Simulation summary

Formula; Space group; Case; Method; Remark; Result
PdCuZnAl; -; (110) thin film, thickness: approx. 11 Å; PBEsol; -; work function 4.83 eV
Y6As2Sb3Bi; P-1; -; HSE06; -; density of states within about 0.4 eV of the Fermi level 0.091 states/eV per atom
BaPtGaSnGe; Aem2; -; r2SCAN; -; "lattice constant a 6.665 Å; lattice constant b 6.634 Å; lattice constant c 10.63 Å; density 8.387 g/cm³; mean distance to the nearest neighbour 2.730 Å; mean distance from Sn to its 4 nearest neighbours 2.809 Å"
Sr2Ag; I4/mcm; -; HSE06; -; density of states within about 0.2 eV of the Fermi level 0.718 states/eV per atom
Heusler MnCo2Ge; -; Zn atom occupying a Ge lattice site, 1-in-8 replacement; r2SCAN+rVV10; -; "density of states within about 0.4 eV of the Fermi level 0.446 states/eV per atom; spin polarisation near the Fermi level 45.62 %; net spin moment of the cell 38.55 μB; largest spin moment on one atom 3.182 μB"
MgZnHfO4; Cm; -; HSE06; -; volume 12.8 Å³/atom
CsAlTe2; I4/mcm; (101) surface, 13.9 Å film; PBEsol; -; ionization energy 4.60 eV
TaIr; Pmma; V substituting for Ir (site 1 of 2), 1 in 12; r2SCAN; -; density of states within about 0.4 eV of the Fermi level 0.754 states/eV per atom
U2W; I4/mmm; -; OFR2; doubtful: it includes the strain energy of another functional's geometry; energy of formation 0.23 eV/atom
ZrTi4NbN6; P3m1; neutral O interstitial defect, supercell size: 48 atoms; HSE06; -; density of states within about 0.4 eV of the Fermi level 0.292 states/eV per atom
wolframite-type ScNbO4; P2/c; (1 1 0) slab, t_film = 3.7 Å; HSE12s; -; electron affinity 3.09 eV
Zr3CoNi2Al3; P-62m; (10-10) slab, t_film = 11.7 Å; HSE12; -; density of states within about 0.2 eV of the Fermi level 0.459 states/eV per atom
Sn11Si; C2; -; HSE06; -; calculated band gap 0.50 eV
In2Al5P2As5; Cm; Pb substituting for In (next to 4 As), 1 in 6; r2SCAN+rVV10; -; substitution energy 1.68 eV
VAu5; P2/m; -; optPBE-vdW; -; net moment 0.48 μB/atom
Pd2AuCu3; P4/mmm; (1 1 0) slab, t_film = 8.6 Å; PET-OMAD-S (machine-learned potential); -; surface energy 1.44 J/m2